Simulation summary

- diamond cubic silicon (Fd$\bar{3}$m), substitutional S dopant paired with N in an interstitial position, Cs-symmetric defect, net charge 0: PBEsol at r2SCAN's lattice (remark: may depend on the cell's size and k-points) average distance between the defect N atom and 3 neighboring Si atoms 1.748 Å, average distance between the defect S atom and 3 neighboring Si atoms 2.326 Å